DFT results

Compound	Symmetry	System	Theory	Remark	Surface energy [J/m²]
copper technetium oxide CuTcO4	I-4	(101) facet	r2SCAN+U	may be polar	0.26
(10-11) intermetallic Rb2KAg9Au6 surface	P6/mmm	-	r2SCAN meta-GGA	-	0.68